Calculated properties

Calculations on La1 N1 Rh2 Si2 (I4/mmm) ((100) in-plane biaxial strain of +1.5%) with PBEsol yield a volume of 15.8 Å³/atom.